First-principles data

According to DD-PBE0 on HSE06 geometries, a vanadium-for-Si substitution in zinc-blende silicon carbide (3C polytype, charge -1, spin 1, about Td symmetry, nucleus: C with 3 Si at 1.85 Å and 1 V at 2.02 Å, 2.02 Å from the atom with the most spin, mean of 4 alike) has a carbon-13 contact hyperfine coupling of -12.9 MHz, an axial component b of the carbon-13 hyperfine tensor (A∥ = a + 2b) of 0.50 MHz and an integrated spin magnetization in the atom's Voronoi volume of 0.002 electrons.